DFT results

When ordered In0.75Ga0.25Sb (P-43m, #215) is calculated with HSE06 hybrid DFT (remark: doubtful: it includes the strain energy of another functional's geometry), the energy of mixing from InSb and GaSb in the F-43m structure is 11.35 meV/atom.
We ran revPBE on ordered In0.25Ga0.75Sb (P-43m, #215) (remark: doubtful: it includes the strain energy of another functional's geometry) and found that its energy of mixing from InSb and GaSb in the F-43m structure is 11.98 meV/atom.
We ran revTPSS on CuAu-ordered In0.5Ga0.5Sb and found that its energy of mixing from InSb and GaSb in the F-43m structure is 16.50 meV/atom.